Simulation summary

wurtzite cadmium(II) oxide by r2SCAN+D4 → calculated band gap Eg 0.15 eV [experimental value: CdO (Fm-3m): optical gap = 2.5 eV (direct)]
(0 0 1) alpha-cristobalite germanium oxide surface, film thickness 5.5 Å by HSE06@PBE → calculated band gap Eg 3.91 eV [experimental value: bulk GeO2 (rutile, P42/mnm): band gap = 4.68 eV]
InGaO3 [No. 148] by GGA-PBEsol → calculated band gap Eg 1.67 eV [experimental value: InGaO3 (β-Ga2O3 type, C2/m): band gap = 3.3 eV (approximate)]
ordered Zr0.5Ti0.5VCo2Si2 [No. 6] by r2SCAN meta-GGA → calculated band gap Eg 0.00 eV
(11-20) ordered In0.4Ga0.2Al0.4As surface [No. 160], film thickness 4.1 Å by GGA-PBEsol → calculated band gap Eg 1.65 eV
(0 0 1) rutile molybdenum dioxide surface [No. 136], film thickness 7.9 Å by DFT-LDA → calculated band gap Eg 0.00 eV
(11-20) ordered Sc0.25In0.25Al0.5N surface [No. 156], film thickness 5.0 Å by GGA-PBE → calculated band gap Eg 1.23 eV
GdPt3 [No. 221] by GGA-PBE → calculated band gap Eg 0.00 eV
ordered LiTa0.5Nb0.5O3 [No. 5] by GGA-PBE → calculated band gap Eg 3.80 eV
HfPt2SeS4Te [No. 8] by optB88-vdW → calculated band gap Eg 0.00 eV
CdAs [No. 61] by HSE06 hybrid DFT → calculated band gap Eg 0.71 eV
CaAg [R-3m] by WC → calculated band gap Eg 0.00 eV